DFT results

crystal	system	theory	remark	result
GaF$_3$(01$\bar{1}$2) (5-fold-coordinated site)	reaction Ga* + 3 F* + 3 H(Me2amd)(g) → Ga vacancy + Ga(Me2amd)3(g) + 3 HF(g) (Me2amd = N,N'-dimethylacetamidinate) at a top Ga atom (originally bonded to 5 F), 2.01 nm² cell	rev-vdW-DF2//r2SCAN+rVV10	r2SCAN+rVV10 missed its lab check on which materials etch	overall reaction energy per atom removed 3.84 eV
clean rutile SnO$_2$(110)	Cl atom (bonded to Sn of the surface) of reacted SiMe3Cl (split into C3H9Si (on O) and Cl (on Sn)), coverage 0.78 per nm²	r2SCAN ΔSCF on r2SCAN+rVV10 geometries	not checked against measurements; other products may be lower	core-level Cl 2p3/2 binding-energy shift (relative to Cl bonded to Si in gaseous SiMe3Cl) -1.05 eV; initial-state part of the Cl 2p3/2 shift (relative to Cl bonded to Si in gaseous SiMe3Cl) 0.56 eV; final-state (screening) part of the Cl 2p3/2 shift (relative to Cl bonded to Si in gaseous SiMe3Cl) -1.61 eV
(CH3)2NNH2(a) → CH3N(CH2)NH2(a) + H(a) on the Mo(110) surface with a preadsorbed bromine density of 5.3 atoms/nm²	slab cell with a surface area of 1.12 nm²	rev-vdW-DF2	this method missed its lab check on clean surfaces' barriers; any barrier to entering the layer is left out	energy of the transition state relative to the gas-phase reactant -0.59 eV
bare a-HfO$_2$	O atom (in C2H3O2; bonded to C, and to Hf of the surface) of reacted acetic acid (split into C2H3O2 (on Hf) and H (on O)), coverage 0.84 per nm²	HSE06 ΔSCF on r2SCAN+rVV10 geometries	its lab check passed, but had no case like this; one small patch, and a learned potential made the glass; other products may be lower	core-level O 1s binding energy (from the vacuum level of the adsorbate-free surface, calibrated to one measured line) 537.08 eV; core-level O 1s binding-energy shift (relative to the substrate's own line) 1.46 eV
ligand redistribution BBr$_3$(g) + Al(C$_2$H$_5$)$_3$(g) → BBr$_2$CH$_2$CH$_3$(g) + Al(C$_2$H$_5$)$_2$Br(g)	-	PW6B95-D3(BJ)//ωB97X-D3(BJ)	not checked against measurements	reaction enthalpy at 298 K -137.7 kJ/mol
bare (101) surface of anatase TiO$_2$	reaction ZrCl4 → ZrCl3* + Cl* (dissociative adsorption), 1.16 nm² cell	HSE06-D3(BJ)//r2SCAN+rVV10	r2SCAN+rVV10 missed its lab check on barriers; a higher saddle may lie on the way	activation barrier (from the adsorbed state) 1.01 eV; transition-state energy (relative to the separated reactants) -1.91 eV; reverse barrier 0.21 eV
zinc-blende Si$_{0.5}$Ge$_{0.5}$	vacancy–boron defect pair ($\mathrm{V_{Si}}$–$\mathrm{B_{Si}}$), an ordered alloy, net spin 1 μB at charge 0 and 2 μB at charge -1	HSE06	the spin is unsure	transition level above valence band (0/-1) 0.40 eV; transition level below conduction band (0/-1) 0.70 eV
amorphous HfO$_2$ film on amorphous Al$_2$O$_3$	O atom (bonded to 1 H at 0.97 Å, 1 Al at 1.80 Å and 1 Hf at 2.15 Å; bonded to the added H; 0.5 Å into the amorphous HfO2 from the interface) at an O vacancy with added H (charge +3; 1.2 Å into the amorphous HfO2 from the interface) in a stack	HSE06 ΔSCF	atoms' shifts narrowly missed their lab check; one small model of the interface; includes a wider rearrangement of the stack; atoms move off their sites; the passivant doesn't stay bonded at the defect	core-level O 1s binding-energy shift (relative to the same atom without the defect) 1.94 eV
sapphire (alumina)	rhenium substitutional on aluminum, charge -1, spin 1/2, about C1 symmetry, nucleus: O with 3 Al at 1.81 to 1.93 Å and 1 Re at 2.09 Å, 2.09 Å from the atom with the most spin	HSE06	-	isotropic ¹⁷O hyperfine coupling a -2.03 MHz; axial ¹⁷O hyperfine coupling b (A∥ = a + 2b) -5.74 MHz; quadrupole coupling eQVzz/h of ¹⁷O 2.87 MHz; field-gradient asymmetry η 0.53; net spin on the atom (in its Voronoi cell) 0.049 electrons; net p spin on the atom (in its PAW sphere) 0.015 electrons
Mg transport along the coincidence interface of Cu(111) with α-Al$_2$O$_3$(0001), Al-terminated	matched at 13:4 surface cells, rotated by 13.9°, Al2O3 strained by -4.2% and -4.2%	RPBE	the same calculation in r2SCAN missed its lab check; an idealized interface; metastable, as the host can rebuild around the defect; the cell's two interfaces act on each other across the thin layer	activation energy including any defect formation (along [-101]) 1.46 eV; activation energy including any defect formation (along [1-21]) 1.46 eV; activation energy in the easiest direction minus the bulk's -0.09 eV; activation energy in the easiest direction minus the bulk's, plus the segregation energy -2.17 eV
reaction TiCpCl3(g) + 3 SiH4(g) → TiSi2(s) + CpH(g) + SiCl2(g) + 5 H2(g) + HCl(g)	-	optB88-vdW//rev-vdW-DF2	this method missed its lab check, putting depositions too far uphill	electronic reaction energy 3.13 eV; reaction free energy with each gas at 1 bar (200 °C) 0.68 eV; reaction free energy with each gas at 1 bar (300 °C) 0.21 eV; reaction free energy with each gas at 1 bar (400 °C) -0.27 eV
free sheet of graphene	one impact of a neutral 5 eV Cl atom, incident along the normal, on a line that passes 1.10 Å from C at the top and 1.11 Å from C at the top, slab at 0 K, depths below the host's highest atom, negative above it	r2SCAN molecular dynamics	one trajectory, not a mean	kinetic energy of the slab (at 122.1 fs) 2.46 eV